With HSE, we obtain for SrAlNbO5 (C2/c) a formation energy per atom of -3.11 eV/atom.

Calculations on Ir2Sb2SeS (P21) with PET-OMAD-S (machine-learned potential) yield a shear modulus (VRH average) of 85.89 GPa, an isotropic Young's modulus in the Voigt–Reuss–Hill (VRH) scheme of 214.4 GPa, a highest phonon frequency at q = 0 for the cell used in the calculation of 354.4 cm-1, a mixing energy relative to IrSbSe and IrSbS in the P213 structure of 10.24 meV/atom, a Hill-averaged Poisson ratio of 0.248 and an aggregate compressional wave velocity VP of 4.877 km s⁻¹.